a-Si74N17O9 (at.%, ρ = 2.383 g/cm³) | r²SCAN+rVV10 (remark: a learned potential made the glass; this method failed its lab check; its conductivities tend to be low) | Allen-Feldman thermal conductivity (600 K): 0.825 W/(m K)